Simulation summary

aqueous-phase ligand substitution step [Pb(NH3)3(H2O)2]²⁺ + NH3 ⇄ [Pb(NH3)4(H2O)]²⁺ + H2O by PBE0-D3(BJ)/SMD//B3LYP-D4 with no outer waters (remark: the same calculation in ωB97M-V/SMD missed its lab check; the method's mean absolute error on like measurements is 8.8 log units) => log10 of the binding constant at 25 °C 1.0
displacement of 2 H2O from [Ni(H2O)6]²⁺(aq) by C9H6NO⁻(aq) to form [Ni(C9H6NO)(H2O)4]⁺(aq), ligand, in any protonation state: 8-hydroxyquinolinate by ωB97M-V/C-PCM//B3LYP-D4 with no outer waters (remark: the same calculation in ωB97M-V/SMD missed its lab check) => log10 of the binding constant at 25 °C 23.7
the aqueous equilibrium [Cu(C3H4N2)(H2O)3]⁺ + C3H4N2 ⇌ [Cu(C3H4N2)2]⁺ + 3 H2O, ligand, in any protonation state: pyrazole by DLPNO-CCSD(T)/CBS//B3LYP-D4 plus ωB97M-V/SMD solvation with no outer waters (remark: the same calculation in ωB97M-V/SMD missed its lab check; the method's mean absolute error on like measurements is 9.5 log units) => log10 of the binding constant at 25 °C 9.1
aqueous-phase ligand substitution step [Fe(NH3)2(H2O)4]²⁺ + NH3 ⇄ [Fe(NH3)3(H2O)3]²⁺ + H2O by ωB97M-V/SMD//B3LYP-D4 with 12 explicit outer waters (remark: this method missed its lab check; the method's mean absolute error on like measurements is 1.8 log units) => log10 of the binding constant at 25 °C 3.3, standard Gibbs energy of reaction at 25 °C -18.8 kJ/mol